First-principles data

Crystal & Space group & Functional & Birefringence in HSE06 & Refractive index in HSE06 & experiment \\
\hline
Cs2Pd3S4 & Fmmm & HSE06, on the structure from r2SCAN+rVV10, of the electrons alone, at long wavelengths & 0.487 & 2.368 & - \\
CaAs2O6 & P-31m & HSE06, on the structure from r2SCAN, of the electrons alone, at long wavelengths & 0.168 & 1.799 & refractive index 1.629 (at 589 nm, least principal value) \\